DFT results

cubic iridium (Ir) (Fm-3m), in tension along [210], other stresses relaxed by r2SCAN (remark: past the first instability in r2SCAN) -> lowest phonon frequency (over a small supercell's wavevectors without the translations, negative if imaginary, at 8.8% tensile strain) -0.71 THz
reaction BiH<sub>3</sub>(g) + e⁻ → BiH<sub>2</sub>(g) + H⁻(g) by ωB97M-V//ωB97X-D3(BJ) (remark: not checked against measurements) -> thermochemical threshold energy at 0 K 1.71 eV
bare Rh(111), C atom (bonded to 2 H, C and S) of intact adsorbed BuSH, coverage 1.01 per nm² by RPBE ΔSCF on r²SCAN+rVV10 geometries (remark: not checked against measurements; at best metastable, as a reacted form is lower) -> core-level C 1s binding-energy shift (relative to C bonded to 2 H, C and S in gaseous BuSH, after adding the adsorbate-free surface's work function) -1.27 eV
interstitial O<sub>2</sub> molecule in amorphous In-Ga-Zn oxide (In:Ga:Zn = 2:1:3), at a site beside a void where it rests at charge 0 as a triplet O2 molecule, with O bonded to Zn at 2.29 Å, and O bonded to In at 2.55 Å by HISS (remark: a learned potential made the glass; not checked against measurements, and a related check on crystals missed; one site in one model; includes a lasting rearrangement of the glass) -> effective correlation energy U 0.06 eV
[In(H<sub>2</sub>O)<sub>6</sub>]^3+ + C<sub>6</sub>H<sub>4</sub>O<sub>2</sub>^2- = [In(C<sub>6</sub>H<sub>4</sub>O<sub>2</sub>)(H<sub>2</sub>O)<sub>4</sub>]^+ + 2 H<sub>2</sub>O (aqueous), ligand, in any protonation state: catecholate by ωB97M-V/C-PCM//B3LYP-D4 with no outer waters (remark: the same calculation in ωB97M-V/SMD missed its lab check) -> log10 of the binding constant at 25 °C 56.0
rock-salt titanium mononitride, V<sub>N</sub>-mediated As<sub>N</sub> diffusion, path: the lowest for long-range travel by PBEsol (remark: a rival form or path lies close; not checked against measurements) -> migration barrier at a hydrostatic volume change of -1.5% 3.669 eV, migration barrier at a hydrostatic volume change of +1.5% 3.306 eV, migration barrier at -2% biaxial strain in the (001) plane in the most favourable orientation 3.700 eV, migration barrier at +2% biaxial strain in the (001) plane in the most favourable orientation 2.916 eV, migration barrier at -1% strain under uniaxial stress along [100] in the most favourable orientation 3.477 eV, migration barrier at +1% strain under uniaxial stress along [100] in the most favourable orientation 3.363 eV
gas-phase reaction TiCpCl3 → TiCl3 + Cp by ωB97M(2)//PBE0-D3(BJ) (remark: not checked against measurements) -> bond dissociation enthalpy at 298 K 332.1 kJ/mol
amorphous SiO<sub>2</sub> with 4.1 OH groups/nm², C atom (in C3H6O; bonded to 3 H and C; C-C 1.51 Å) of reacted acetone (inserted into a surface Si-O bond), coverage 0.69 per nm² by r²SCAN+rVV10 (remark: one small patch, and a learned potential made the glass; the surface is metastable, as it has a lower form; other products may be lower) -> bond length C-H 1.09 Å, height above the adsorbate-free surface's top heavy atom 0.2 Å
the transition state of the gas-phase reaction SiCl(CH3)3 + cyclo[OSiH2OSiH2OSiH2] → Si(CH3)3(OSiH2OSiH2OSiH2Cl), singlet path; second reactant: a molecular model of a siloxane ring of three Si; surface modeled: silica by ωB97X-D3(BJ) -> Si-Cl distance (forming bond) 2.62 Å, Si-Cl Mayer bond order (forming bond) 0.37
dissociation of adsorbed RhF<sub>4</sub> into adsorbed RhF<sub>3</sub> and F on the Al/Rh-terminated RhAl(110) surface by rev-vdW-DF2 (remark: this method missed its lab check; further bonds break past the saddle; the top lies below the separated reactants or products) -> activation barrier from the adsorbed reactant 0.43 eV
one He atom on free-standing monolayer h-BN with a four-atom hole (one N and its three neighbours) whose 6 rim atoms are replaced by O, in its physisorption well by HSE06-D3(BJ) on r²SCAN+rVV10 geometries -> calculated gap between the filled and empty levels at Γ (in a periodic sheet of 68 atoms) 5.85 eV
gas-phase dissociation GeCpMe3⁺ → GeMe3⁺ + Cp by ωB97M-V//ωB97X-D3(BJ) (remark: not checked against measurements) -> dissociation energy at 0 K 1.38 eV
CsCl-type CaHg (Pm-3m), r2SCAN structure by r²SCAN + Boltzmann transport with a constant relaxation time (remark: this method missed its lab check on Hall coefficients for a constant mean free path; the mean Hall coefficient's sign depends on the scattering that is assumed) -> ordinary weak-field Hall coefficient at 295 K (negative if electron-like) -0.149 ×10⁻¹⁰ m³/C
an isolated pair of neutral Na and Cr atoms, lowest electronic state found, relative to the separate atoms by scalar-relativistic LDA (remark: not checked against measurements) -> interaction energy (0.45 Å apart) 764.7 eV, interaction energy (0.5 Å apart) 551.9 eV, interaction energy (0.6 Å apart) 309.7 eV, interaction energy (0.7 Å apart) 190.8 eV, interaction energy (0.8 Å apart) 125.6 eV, interaction energy (0.9 Å apart) 83.86 eV
the aqueous cleavage of the Si-O bond of Si(CH3)3-OSiH3 (a cluster model of a low-k organosilicate) by H3PO4, 3 further explicit waters, etchant at 1 mol/L, direct path with no adduct by ωB97M-V/SMD//B3LYP-D4 (remark: this method missed its lab check) -> Gibbs energy barrier at 25 °C (largest rise from the reactants or any minimum reached first) 104.7 kJ/mol, log10 of the Eyring rate per bond in s⁻¹ (25 °C, 1 mol/L of etchant) -5.5, log10 of the second-order Eyring rate constant per bond in L mol⁻¹ s⁻¹ (25 °C, dilute limit) -5.5
InGaZnO<sub>4</sub> quenched into the amorphous state at 3 K ps⁻¹, In atom (bonded to 5 O at 2.13 to 2.19 Å), defect-free, quenched sample 7 by r2SCAN (remark: such values missed their lab check, which had only other elements; a learned potential made the glass; the sign means little, as η is near 1) -> quadrupole coupling C_Q of ¹¹⁵In 94 MHz, field-gradient asymmetry η 0.90
interstitial C atom close to the interface between SiO<sub>2</sub> and 4H-SiC(1-100), 0.1 Å into the amorphous SiO2 from interface 1, bonded to 1 C + 1 O + 1 Si at charge +2, bonded to 1 C + 3 Si at charge -2 by HSE06 (remark: one site in one model; includes a wider rearrangement of the stack; this method missed its lab check; includes rebonding) -> mass-weighted displacement ΔQ between the charge states (+2/0) 16.9 amu^½ Å
gas-phase dissociative ionization e⁻ + SnEtCl → SnEt + Cl⁺ + 2 e⁻ by B2GP-PLYP-D3(BJ)//ωB97X-D3(BJ) (remark: not checked against measurements) -> thermochemical threshold energy at 0 K 16.86 eV
a-InGaZnO (In:Ga:Zn = 2:2:1), Zn atom (with a share of the trapped electrons; neighbours O at 1.98, 1.98 and 2.01 Å; nearest metal In at 2.62 Å; 5.42 Å from the defect) at interstitial H (charge -1; as a hydroxyl; nearest metals In at 2.6 Å, In at 2.8 Å, In at 2.9 Å, Ga at 3.0 Å and In at 3.1 Å) by LAK ΔSCF on r²SCAN geometries (remark: not checked against measurements; a learned potential made the glass; the structure isn't a minimum in HSE06; metals trap two of the electrons, and in HSE06 such forms are almost never as stable as charge +1; includes a lasting rearrangement of the glass; without the cell's charged background, about 0.2 eV higher per unit of positive charge) -> core-level Zn 2p binding-energy shift (relative to its element's mean in the defect-free film) -0.16 eV
H-terminated Si(001)-(2×1) except at the reaction site, reaction Ga(CH3)3(g) → Ga(CH3)2* + CH3* (dissociative adsorption) at the two atoms of one dimer (bare Si and bare Si), 2.36 nm² cell by RPBE//r²SCAN+rVV10 (remark: not checked against measurements) -> reaction energy (from the separated reactants to the product) -2.05 eV
Si–Bi pair (neutral atoms, isolated), lowest electronic state found, classical scattering by the repulsive part of the potential, by centre-of-mass energy by scalar-relativistic Hartree-Fock (remark: not checked against measurements) -> momentum-transfer cross section (at 100 eV) 4.43 Å², momentum-transfer cross section (at 300 eV) 2.68 Å², momentum-transfer cross section (at 1000 eV) 1.42 Å², momentum-transfer cross section (at 3000 eV) 0.708 Å²
amorphous In-Ga-Zn oxide (In:Ga:Zn = 1:3:6), 11 non-hydroxyl O atoms (those within 4 Å of the defect) at interstitial H (charge -1; as a hydroxyl; nearest metals Zn at 2.4 Å, Zn at 2.5 Å, Ga at 2.8 Å, Ga at 2.9 Å and Zn at 2.9 Å) by r2SCAN (remark: not checked against measurements; a learned potential made the glass; it may ionize in a larger cell; metals trap two of the electrons, and in HSE06 such forms are almost never as stable as charge +1; without the cell's charged background, about 0.2 eV higher per unit of positive charge) -> mean initial-state O 1s binding-energy shift (relative to the same atoms without the defect) -0.04 eV
the hcp Re(0001) / bcc W(110) junction, listed from the bottom up, matched at 15:14 surface cells, strained by up to 0.7%, each crystal's close-packed rows turned from the last one's by 11° by PBEsol + SOC + Landauer transport (remark: the same calculation in r2SCAN missed its lab check; an idealized interface; may not be converged) -> specific resistance 1.54 fΩ m², mean electron reflection probability (incident from the lower Re) 64.5 %, mean electron reflection probability (incident from the upper W) 50.4 %, Landauer conductance per area 0.3741 ×10¹⁵ S/m²
gaseous Zn(OtBu)2, name: bis(tert-butoxo)zinc by ωB97M-V//ωB97X-D3(BJ) -> change in the cation's energy on relaxing from the neutral's geometry -0.37 eV